DFT results

SrAgGa3 (space group I4mm)
functional: MACE-MPA-0 (machine-learned potential)
remark: without LO-TO splitting
highest phonon wavenumber at q = 0 (without LO–TO splitting): 167 1/cm

orthorhombic ordered W₀.₅Mo₀.₅Ru₂Rh (space group Amm2)
functional: PET-OMAD-S (machine-learned potential)
remark: without LO-TO splitting
highest phonon wavenumber at q = 0 (without LO–TO splitting): 259 1/cm

La2PtNiN (space group P4/mmm)
functional: optB86b-vdW
DOS within ~0.2 eV of E_F: 0.793 states/eV per atom

tetragonal Al₂Y₄O (space group I4/mmm)
functional: DFT (PBEsol)
incompressibility: 72 GPa

rhombohedral GaRbH (space group R3̄m)
functional: MACE-MPA-0 (machine-learned potential)
remark: doubtful: it relaxed to a cell whose proportions differ from the given one's by over 8%
arithmetic mean of the Voigt and Reuss shear moduli: 8.78 GPa
E_VRH: 22.00 GPa
elastic constant C11: 45.72 GPa
elastic constant C12: 13.28 GPa
elastic constant C13: 14.52 GPa
elastic constant C33: 10.44 GPa

cubic Fe₃V (space group Pm3̄m), -0.5% [111] uniaxial strain
functional: DFT (PBEsol)
remark: doubtful
DOS within ~0.2 eV of E_F: 0.948 states/eV per atom
avg. Fermi velocity v_F: 3.674 10⁵ m/s
spin polarization around the Fermi energy: -34.91 %
maximum local spin moment: 1.084 μ_B
strain energy per atom: 0.350 meV/atom
uniaxial stress (tension positive): -2.056 GPa

tetragonal cadmium gallium selenide (space group P4̄2m)
functional: DFT (r2SCAN)
lattice parameter along the a axis: 5.508 Å
unit-cell edge length c: 6.011 Å
crystal density: 5.169 g/cm3
mean nearest-neighbor separation: 2.464 Å
expt.: CdGa2Se4 (defect chalcopyrite, I-4): density = 5.32 g/cm³

cubic PtY (space group Pm3̄m)
functional: r2SCAN+rVV10
cell volume per atom: 21 Å³/atom

1T-tantalum ditelluride (space group P3̄m1)
functional: r2SCAN+D3(BJ)
DOS within ~0.2 eV of E_F: 0.580 states/eV per atom
avg. Fermi velocity v_F: 5.149 10⁵ m/s

orthorhombic Sr₄SbCl₅ (space group Immm)
functional: r2SCAN+D3(BJ)-ATM
calculated energy gap: 1.6 eV

tetragonal GaNi₂Pd (space group P4/mmm)
functional: DFT (PBEsol)
E_form: -0.3 eV atom⁻¹

orthorhombic TiTa₂C₃ (space group Immm)
functional: hybrid DFT (HSE06)
DOS within ~0.2 eV of E_F: 0.244 states/eV per atom